Computed values

When a surface Si atom (bonded to 4 Ni and Si, and to Cl of the adsorbate; 0.1 Å above the adsorbate-free surface's top heavy atom) beside reacted SiH3Cl (split into SiH3 (on Ni and Si) and Cl (on Si)) on pristine (010) facet of Pnma NiSi (smallest lattice constant b) (at a coverage of 0.89/nm²) is calculated with r2SCAN on r2SCAN+rVV10 geometries (remark: the thin slab distorts; the surface is metastable, as it has a lower form; other products may be lower), the Si Bader charge (ground state) is 0.84 e and the Bader charge on Si in the core-hole state, including the charge of the hole is 0.06 e.
When F on O's site in Si2N2O (Cmc21) (charge +1, Cs symmetry, atom: the defect's F, with 2 Si as neighbours) is calculated with PBEsol at r2SCAN's lattice, the Einstein frequency along the stiffest axis (all other atoms fixed) is 459 cm^-1.
We ran B3LYP-D4/C-PCM with 12 explicit outer waters on aqueous [RuO(H2O)5]²⁺ (octahedral, triplet) and found that its average Ru–O distance to the oxo ligands is 1.746 Å, its average ruthenium–water bond length is 2.106 Å, its average number of HBs donated to the outer solvating waters is 10 and its average number of H-bonds accepted from outer-shell waters is 1.3.
When hexagonal Ga2La (P6/mmm) (relaxed using the r2SCAN functional) is calculated with GGA-PBEsol (remark: the lattice has imaginary phonons at 295 K in one or more functionals), the (ρ₀λ)_a, constant mean free path is 15.6 ×10⁻¹⁶ Ω m², the ρ₀λ product along c (constant mean free path approximation) is 20.9 ×10⁻¹⁶ Ω m² and the resistivity × mean free path (constant MFP, based on direction-averaged conductivity) is 17.0 ×10⁻¹⁶ Ω m².
When the gas-phase reaction RhCp(vtms)(CO) → RhCp(vtms) + CO (vtms: vinyltrimethylsilane) is calculated with a collision-limit estimate on ωB97M-V//PBE0-D3(BJ) (remark: not checked against measurements), the maximum possible log10 k∞ at 200 °C, k∞ in s⁻¹ is 0.9, the maximum possible log10 k∞ at 300 °C, k∞ in s⁻¹ is 3.9 and the maximum possible log10 k∞ at 400 °C, k∞ in s⁻¹ is 5.9.
When the reaction Ru(acac)2(CO)2* → Ru(acac)(CO)2* + acac* on Ru(0001) precovered with 5.7 NH per nm² (1.59 nm² cell, acac: acetylacetonate) is calculated with harmonic transition-state theory on optB88-vdW//rev-vdW-DF2 (remark: the same calculation in rev-vdW-DF2 missed its lab check on clean surfaces' barriers; any barrier to entering the layer is left out; DFT didn't follow the whole path; may be too fast, as any rise to the separated fragments isn't counted), the log10 of the reactive sticking coefficient at 300 °C, neglecting site blocking by the layer is 0.0.
When rutile TiO2 with 1 Al for Ti and 1 Sb for Ti in 16 formula units (lowest arrangement found, stress-free, space group Fmm2, the ideal rutile cell's axes a ≤ b, single domain at 0 K and fixed strain) is calculated with r2SCAN+rVV10 with PBEsol's Born charges and ε∞ (remark: this method missed its lab check; functionals disagree over twofold along one direction; the cell is polar, so this may be a frozen ferroelectric's response; undoped rutile TiO2 comes out much too soft), the avg. static dielectric constant κ is 204, the static relative permittivity along the a axis is 172, the static permittivity ε_b is 172 and the static permittivity parallel to the c axis is 266.
When the reaction Al(acac)2* + F* + Sn(acac)2(g) → Al(acac)3* + SnF(acac)(g) at a top Al atom (originally bonded to 5 F) on α-AlF3(11-20) (1.39 nm² cell) is calculated with r2SCAN+rVV10 (remark: not checked against measurements; a state may be metastable), the energy change on ligand uptake is 0.10 eV.
When the reaction Mo(cht)(CO)3 → C10H7MoO3* + H* (by C-H scission; Mo(cht)(CO)3 = tricarbonyl(cycloheptatriene)molybdenum) on bare C54-TiSi2(001) slab (in-plane cell area 1.57 nm², pressure of the gas 10 Pa) is calculated with transition-state theory on optB88-vdW//r2SCAN+rVV10 (remark: r2SCAN+rVV10 missed its lab check on sticking probabilities; a lower path may exist; a lower, reacted state exists; includes a rearrangement of the surface; other bonds change too; the adsorbed molecule has a nearly broken bond; the slab has a lower form), the Arrhenius activation energy of the reaction from the adsorbed state at 250 °C is 1.10 eV and the log10 of the first-order rate constant for reaction of the adsorbed species, in s⁻¹, at 250 °C is 0.0.
We ran r2SCAN+rVV10 on the band of the O-H stretch of weakly hydrogen-bonded OH bonded to Si (one mode per cell) at the reacting site before the step O-H* + GaMe3 → O-GaMe2* + CH4 on hydroxylated (101) face of α-cristobalite SiO2 with 4.9 OH nm⁻² present as single silanols (1.6 nm² surface cell) (remark: such values missed their lab check in r2SCAN+rVV10) and found that its harmonic vibrational wavenumber ν̃ is 3697 cm^-1 and its harmonic freq. (deuterated, H → D) is 2693 cm^-1.
When gaseous Rh(allyl)3 (name: tris(allyl)rhodium) is calculated with ωB97X-D3(BJ), the zero-point vibrational energy is 5.886 eV.
When the Si(OH)2F-H + H2O2 reaction (Si–H oxidation, aqueous) (microsolvated by 3 additional H2O, c(etchant) = 1 mol/L, oxidation in multiple steps) is calculated with PBE0-D3(BJ)/SMD//B3LYP-D4 (remark: this method missed its lab check), the overall free-energy barrier ΔG‡ (25 °C, largest climb from the reactants or any earlier minimum) is 90.2 kJ mol⁻¹ and the log10 of the Eyring rate constant per bond (s⁻¹) at 25 °C and 1 M etchant is -3.0.
We ran HSE on interstitial As in β-MoSi2 (P6222) (with the pure elements as reservoirs) (remark: an unsure finite-size correction; a lower state may be missing; not checked against measurements) and found that its formation energy (E_F = E_g/2) is 9.06 eV, its lowest-formation-energy charge state at midgap is -1 e and its formation energy in the -1 charge state with the Fermi level at the valence band maximum is 9.33 eV.
We ran ωB97M-V//ωB97X-D3(BJ) on the gas-phase protolysis TaF5 + CH3OH → Ta(CH3O)F4 + HF (remark: this method missed its lab check on activation energies; the saddle lies below the separated products) and found that its ΔH‡(298 K) relative to separated reactants on the singlet surface is -12.5 kJ mol⁻¹.
We ran HSE06-D3//r2SCAN+rVV10 on AlMe2Cl adsorbed on bare amorphous InGaZnO4 (molecular adsorption, coverage 0.86 nm⁻²) (remark: not checked against measurements; one small patch, and a learned potential made the glass; counts from the monomer, though the vapour can be largely dimers; at best metastable, as a reacted form is lower in r2SCAN+rVV10) and found that its E_ad (negative values indicate attraction to the surface) is -3.08 eV.
We ran r²SCAN on an In atom (neighbours O at 2.15, 2.16, 2.19, 2.22, 2.27 and 2.29 Å; nearest metal Ga at 2.99 Å; 7.05 Å from the defect) at an O vacancy holding one H (charge 0; as H on metal; the missing O was bonded to 1 In and 2 Ga; nearest metals Ga at 1.9 Å, Ga at 1.9 Å, Zn at 3.0 Å, Ga at 3.1 Å and Ga at 3.2 Å) in amorphous In-Ga-Zn oxide (In:Ga:Zn = 1:2:1) (remark: not checked against measurements; a learned potential made the glass; this method's Ga and In couplings were 30 to 70% too small in two measured radicals; the isotropic part lacks core polarization; this form is never the stable one in HSE06) and found that its a_iso(¹¹⁵In) is 178 MHz, its smallest-magnitude principal value of the ¹¹⁵In hyperfine tensor is 174 MHz, its ¹¹⁵In HFCC (intermediate-magnitude principal component) is 174 MHz and its principal hyperfine parameter A_ii of ¹¹⁵In (largest in magnitude) is 185 MHz.
When the reaction [C4H12NSi]* + MoCl5 → Cl* + [C4H12NSi]MoCl4* at a full inhibitor layer of (dimethylamino)trimethylsilane (bound by SiMe3(NMe2) → SiC4H12N* + CH3*; 0.9 per nm²) on clean a-Al2O3 surface (in-plane cell area 1.11 nm², pressure of the gas 10 Pa) is calculated with transition-state theory on r2SCAN+rVV10 (remark: not checked against measurements; from a constrained structure, not a true saddle; in the adsorbed product the ligand only bridges to the surface; one patch of a glass that a learned potential made; the product can fall back, so it assumes a further step that takes 1 s; the true top may be higher; with estimated vibrations), the log₁₀ of the net reaction rate per surface site (s⁻¹) at 250 °C, side reactions ignored is -12.1, the log₁₀ of the net reaction rate per surface site (s⁻¹) at 400 °C, side reactions ignored is -12.5 and the log₁₀ of the net reaction rate per surface site (s⁻¹) at 550 °C, side reactions ignored is -12.8.
When B on the Si site at the coincidence interface between tetragonal MoSi2(110) and Ta-terminated TaN(0001) in the WC structure (1 solute per 0.71 nm², 4:9 surface unit cell match, twist angle 0.1°, TaN strain 2.8% and 2.5%) is calculated with GGA-PBEsol (remark: not checked against measurements; an idealized interface, with no sites tried inside the TaN), the solute segregation energy to the energetically preferred site from a substitutional site in bulk MoSi2 (negative if bound) is -1.04 eV.
We ran r²SCAN on a Zn atom (bonded to 4 O; 3.13 Å from the defect) at interstitial H (charge -1; as H on metal; nearest metals Zn at 1.7 Å, Zn at 1.7 Å, Zn at 2.8 Å, Ga at 2.8 Å and Zn at 3.1 Å) in amorphous gallium-zinc oxide (1:2 Ga:Zn) (remark: such values missed their lab check; a learned potential made the glass; usually not the lowest form at this charge) and found that its QCC C_Q for Zn-67 is 30.7 MHz and its quadrupolar asymmetry parameter η_Q is 0.31.
We ran LC-ωPBE-D3(BJ)/SMD//B3LYP-D4 on the aqueous cleavage of the Si-O bond of Si(OH)2-O in the ring Si(OH)2O(Si(OH)2O) (a cluster model of strained SiO2) by water (helped by H3PO4) (3 additional explicit water molecules, 1 M etchant, associative mechanism) (remark: this method missed its lab check; the change with temperature is unreliable) and found that its log10 of the Eyring rate constant per bond (s⁻¹) at 80 °C and 1 M etchant is 6.4 and its log10 of the Eyring rate constant per bond (s⁻¹) at 160 °C and 1 M etchant is 5.4.
We ran binary-encounter-Bethe (BEB) theory on Hartree-Fock orbitals with an ωB97M-V threshold on gaseous TeMeBr (name: bromo(methyl)tellurium) (remark: not checked against measurements) and found that its maximum total electron-impact ionization cross section is 12.2 Å² and its electron energy at the ionization cross section maximum is 59 eV.
We ran HSE06-D3(BJ)//r2SCAN+rVV10 on the etch step (*Si)2(*SiH)Si(NH2) + HCl(g) → (*Si)2SiCl(NH2) + *SiH2 (HCl breaking the Si-Si dimer bond) on Si(100)-(2×1) saturated with coadsorbed NH2 and H (one of each per dimer, NH2 in a same-side arrangement along the row) (cell area 1.18 nm²) (remark: its k-points omit Γ, so the gap may be too wide) and found that its theoretical thin-slab bandgap (before the etch step, surface states included) is 1.96 eV, its HOMO level of the slab before the etch step (E_vac = 0) is -4.82 eV, its vacuum-aligned LUMO level of the starting slab is -2.86 eV, its theoretical energy gap E_g of the thin slab with its surface states at the transition state is 2.05 eV and its theoretical thin-slab energy gap with the products still on the surface, taking surface states into account is 2.06 eV.
When acetylacetone (enol) adsorbed on bare bixbyite In2O3(111) (molecular adsorption, coverage 0.56 nm⁻²) is calculated with ωB97M-V//r2SCAN+rVV10 (remark: at best metastable, as a reacted form is lower in r2SCAN+rVV10), the E_ad (negative values indicate attraction to the surface) is -2.07 eV.
We ran r2SCAN+rVV10 on polar orthorhombic (Pca21) HfO2 with Sc on 6.25% of the cation sites and compensating vacancies on 1.56% of the O sites ((001) film at 0% biaxial strain, one quasi-random Hf30Sc2O63 cell, single domain, axis 1 the long one and 3 along the polarization as counted from fluorite) and found that its clamped-ion piezoelectric constant e33 is 0.59 C m⁻², its e33 − e33^(0), with e33^(0) the clamped-ion term is -1.83 C m⁻² and its clamped-ion elastic stiffness C33 is 449 GPa.